First-principles data

free-standing (010) slab of polar orthorhombic (Pca21) HfO2 with 4 cation layers, polar along c, each face carrying 2 H2O per 26 Å² surface cell by LDA on r2SCAN+rVV10 geometries (remark: not checked against measurements; sensitive to the arrangement of H) → absolute electrostatic potential energy difference between the vacuum regions on either side of the slab 0.00 eV
unsupported 6-cation-layer Hf0.5Zr0.5O2 (001) slab cleaved from the monoclinic P21/c phase, Hf and Zr alternating plane by plane, 1 surface O swapped one-for-one for NH on each side of a cell of area 27 Å² by HSE06 on r2SCAN+rVV10 geometries (remark: not checked against measurements; sensitive to the arrangement of H) → absolute electrostatic potential energy difference between the vacuum regions on either side of the slab 0.13 eV, ionisation energy change ΔIE from the bare film (bulk band-edge reference, two-face average) -1.00 eV